DFT results

Zn$_{16}$Mg$_{7}$GeS$_{24}$ in Pm, no. 6 by r2SCANh → net moment 0.00 μB per atom